According to HISS, orthorhombic LaRuIrAsP in C222, #21 has a DOS within ~0.2 eV of E_F of 0.274 states/eV per atom.

According to rev-vdW-DF2, orthorhombic ordered ScSn₀.₇₅Ge₀.₂₅ in Pmm2, #25 has a DOS within ~0.2 eV of E_F of 0.604 states/eV per atom.

According to OFR2, monoclinic ordered Sc₂P₀.₅As₀.₅Bi in P2/m, #10 has a DOS within ~0.2 eV of E_F of 0.242 states/eV per atom.

At the r2SCAN level, tetragonal MoPt₄ in I4/m, #87 (+1.2% biaxial strain in the (001) plane) shows a DOS within ~0.2 eV of E_F of 0.880 states/eV per atom, a ΔE vs. the undeformed cell of 4.826 meV/atom and a ⟨σ_∥⟩ (tension positive) of 4.160 GPa.